DFT results

## UInI$_{6}$ in C2/m
r2SCAN+rVV10 results
ΔH$_{f}$: -0.84 eV per atom

## Ba2Pd8As in Amm2
r2SCAN results
ΔH$_{f}$: -0.56 eV per atom

## VNi5Zn4 in P4/mmm
r2SCAN results
ΔH$_{f}$: -0.23 eV per atom

## PtCo$_{2}$Hf$_{8}$ in C2/m
r2SCAN results
ΔH$_{f}$: -0.27 eV per atom

## Ga$_{3}$CuNi$_{4}$ in P4/mmm
r2SCAN results
ΔH$_{f}$: -0.30 eV per atom

## Ca3Pd4Zn2 in C2/m
r2SCAN results
ΔH$_{f}$: -0.67 eV per atom

## Ti$_{3}$RhS$_{6}$ in R$\bar{3}$
r2SCAN results
ΔH$_{f}$: -1.40 eV per atom

## PdK$_{2}$BrCl$_{3}$ in Amm2
r2SCAN+rVV10 results
ΔH$_{f}$: -1.57 eV per atom

## UCuRbSe$_{4}$ in P2$_{1}$/m
r2SCAN+rVV10 results
ΔH$_{f}$: -1.09 eV per atom

## AuVNb$_{6}$ in Cmmm
r2SCAN results
ΔH$_{f}$: -0.03 eV per atom

## ZnNb$_{2}$C in P6$_{3}$/mmc
r2SCAN results
ΔH$_{f}$: -0.43 eV per atom

## InCo in P6/mmm
r2SCAN results
ΔH$_{f}$: 0.02 eV per atom

## C$_{16}$H$_{8}$S$_{4}$Se$_{4}$ in P$\bar{1}$
r2SCAN+rVV10 results
ΔH$_{f}$: 0.24 eV per atom

## Tl4MnSc3Se8 in R-3m
r2SCAN+rVV10 results
ΔH$_{f}$: -1.25 eV per atom

## Sn$_{4}$Ca$_{3}$Sr$_{2}$ in P2$_{1}$/c
r2SCAN results
ΔH$_{f}$: -0.77 eV per atom

## Sn$_{2}$Ir$_{2}$Ca in P4/nmm
r2SCAN results
ΔH$_{f}$: -0.50 eV per atom

## LaBi3Te6 in P21/m
r2SCAN+rVV10 results
ΔH$_{f}$: -0.65 eV per atom

## Al$_{3}$Ag$_{2}$NiZrSc$_{2}$ in Amm2
r2SCAN results
ΔH$_{f}$: -0.47 eV per atom

## Na5AuO3 in C2/m
r2SCAN results
ΔH$_{f}$: -1.23 eV per atom

## CaLa2Zn in P4mm
r2SCAN results
ΔH$_{f}$: -0.12 eV per atom

## PdNi$_{3}$Y$_{4}$ in Pm
r2SCAN results
ΔH$_{f}$: -0.50 eV per atom

## Zr$_{6}$SbN in R$\bar{3}$
r2SCAN results
ΔH$_{f}$: -0.71 eV per atom

## Na3Cr3TaS8 in C2/m
r2SCAN results
ΔH$_{f}$: -1.22 eV per atom

## Pu$_{3}$NpK$_{3}$Se$_{8}$ in R$\bar{3}$m
r2SCAN+rVV10 results
ΔH$_{f}$: -1.79 eV per atom